{"formula": "Ca2In2S5 (calcium indium sulfide)", "sg": "P-3m1", "case": "(0001) biaxial strain, ε = -0.8%", "xc": "HSE06+D3", "unit-cell parameter a [Å]": 3.983, "c lattice constant [Å]": 16.36, "mass density [g/cm^3]": 3.471, "mean NN distance [Å]": 2.538, "min. In–1NN distance [Å]": 2.358, "maximum first-shell In–neighbour separation r_max [Å]": 2.529}
{"formula": "Sc2AlN3 (scandium aluminum nitride)", "sg": "P-3m1", "case": "(0001) biaxial strain, ε = +1.6%", "xc": "DFT-r2SCAN", "unit-cell parameter a [Å]": 3.141, "c lattice constant [Å]": 7.488, "mass density [g/cm^3]": 4.125, "mean NN distance [Å]": 2.185, "min. Al–1NN distance [Å]": 2.132, "maximum first-shell Al–neighbour separation r_max [Å]": 2.132}
{"formula": "ZnTiN2 (zinc titanium nitride)", "sg": "I-42d", "xc": "DFT-r2SCAN", "unit-cell parameter a [Å]": 4.583, "c lattice constant [Å]": 9.143, "mass density [g/cm^3]": 4.886, "mean NN distance [Å]": 1.955, "min. Ti–1NN distance [Å]": 1.925, "maximum first-shell Ti–neighbour separation r_max [Å]": 1.925}
{"formula": "BaCaMgTe3 (barium calcium magnesium telluride)", "sg": "Cmcm", "case": "(100) biaxial strain, ε = -3%", "xc": "DFT-r2SCAN", "unit-cell parameter a [Å]": 4.713, "cell length b [Å]": 14.87, "c lattice constant [Å]": 11.49, "mass density [g/cm^3]": 4.822, "mean NN distance [Å]": 2.945, "min. Ba–1NN distance [Å]": 3.517}
{"formula": "CdCu2SiS2Te2", "sg": "C2", "case": "under uniaxial strain of -2% in the [001] direction", "xc": "DFT-HSE06", "unit-cell parameter a [Å]": 12.40, "cell length b [Å]": 5.865, "c lattice constant [Å]": 5.693, "mass density [g/cm^3]": 5.204, "mean NN distance [Å]": 2.346, "min. Si–1NN distance [Å]": 2.160}
{"formula": "NbPt intermetallic", "sg": "Pmma", "case": "under uniaxial strain of -1.6% in the [001] direction", "xc": "DFT-r2SCAN", "unit-cell parameter a [Å]": 4.648, "cell length b [Å]": 2.800, "c lattice constant [Å]": 4.951, "mass density [g/cm^3]": 14.84, "mean NN distance [Å]": 2.800, "min. Pt–1NN distance [Å]": 2.800}
{"formula": "Sr2Mg3O5 (strontium magnesium oxide)", "sg": "Immm", "xc": "DFT-r2SCAN", "unit-cell parameter a [Å]": 3.381, "cell length b [Å]": 4.110, "c lattice constant [Å]": 18.57, "mass density [g/cm^3]": 4.223, "mean NN distance [Å]": 2.138, "min. Sr–1NN distance [Å]": 2.624}
{"formula": "CdAg2GeSe2Te2", "sg": "C2", "case": "under uniaxial strain of +1% in the [010] direction", "xc": "DFT-r2SCAN", "unit-cell parameter a [Å]": 13.71, "cell length b [Å]": 6.194, "c lattice constant [Å]": 6.081, "mass density [g/cm^3]": 5.783, "mean NN distance [Å]": 2.550, "min. Te–1NN distance [Å]": 2.618}
{"formula": "CoAl4", "sg": "I4/m", "xc": "DFT-r2SCAN", "unit-cell parameter a [Å]": 6.048, "c lattice constant [Å]": 3.769, "mass density [g/cm^3]": 4.020, "mean NN distance [Å]": 2.637}
{"formula": "InAlN2 (indium aluminum nitride)", "sg": "P3m1", "xc": "DFT-PBEsol", "unit-cell parameter a [Å]": 3.304, "c lattice constant [Å]": 5.442, "mass density [g/cm^3]": 5.481, "mean NN distance [Å]": 1.953}
{"formula": "white tin (Sn)", "case": "under uniaxial strain of +0.5% in the [001] direction", "experiment": "unstrained Sn (beta, tetragonal, I41/amd): a = 5.831, c = 3.182 Å; unstrained Sn (white tin, I41/amd): density = 7.3 g/cm³ (293 K)", "xc": "DFT-r2SCAN", "unit-cell parameter a [Å]": 5.857, "c lattice constant [Å]": 3.221, "mass density [g/cm^3]": 7.135, "mean NN distance [Å]": 3.037, "min. Sn–1NN distance [Å]": 3.037, "maximum first-shell Sn–neighbour separation r_max [Å]": 3.221}
{"formula": "MgP2 (magnesium phosphide)", "sg": "Pna2_1", "xc": "DFT-r2SCAN", "remark": "doubtful: two programs disagree under PBEsol", "unit-cell parameter a [Å]": 9.848}
{"formula": "Mg3BN3", "sg": "P4/mmm", "case": "under 12 GPa", "experiment": "Mg3BN3 (hexagonal, Mg3BN3(I), low-pressure phase, P63/mmc): density = 2.4 g/cm³ (calculated from lattice parameters)", "xc": "DFT-r2SCAN", "unit-cell parameter a [Å]": 2.994, "c lattice constant [Å]": 7.648, "mass density [g/cm^3]": 3.046, "mean NN distance [Å]": 1.718, "min. Mg–1NN distance [Å]": 1.973, "maximum first-shell Mg–neighbour separation r_max [Å]": 2.180}
{"formula": "Sn5Ge3Si2", "sg": "R3m", "xc": "DFT-r2SCAN", "unit-cell parameter a [Å]": 4.295, "c lattice constant [Å]": 53.17, "mass density [g/cm^3]": 5.089, "mean NN distance [Å]": 2.589}
{"formula": "BaCa4Cd intermetallic", "sg": "P4/mmm", "case": "(001) biaxial strain, ε = +3%", "xc": "DFT-r2SCAN", "unit-cell parameter a [Å]": 4.108, "c lattice constant [Å]": 14.97, "mass density [g/cm^3]": 2.695, "mean NN distance [Å]": 3.683, "min. Cd–1NN distance [Å]": 3.392, "maximum first-shell Cd–neighbour separation r_max [Å]": 3.392}
{"formula": "GaAlCdSe3Te", "sg": "P1", "case": "(100) biaxial strain, ε = -1.5%", "xc": "DFT-r2SCAN", "unit-cell parameter a [Å]": 5.959, "cell length b [Å]": 5.890, "c lattice constant [Å]": 6.746, "mass density [g/cm^3]": 4.972, "mean NN distance [Å]": 2.468, "min. Ga–1NN distance [Å]": 2.416}